First-principles data

| Crystal | Symmetry | Case | Functional | Remark | Result |
|---|---|---|---|---|---|
| Mg2TiGeO6 | R3 | - | GGA-PBE | - | unit-cell edge length a 5.064 Å; c-axis lattice parameter 13.94 Å |
| tetragonal BiSi2NbO8 | I-4m2 | - | GGA-PBEsol | - | unit-cell edge length a 6.808 Å; c-axis lattice parameter 5.975 Å |
| rhombohedral ScZnInO4 | R3m | v_Zn× defect, 28-atom supercell, referenced to the pure elements | GGA-PBEsol | - | formation enthalpy 5.84 eV |
| Hf3ZrO8 | P1 | - | AM05 | doubtful: it includes the strain energy of another functional's geometry | heat of formation -3.54 eV atom⁻¹ |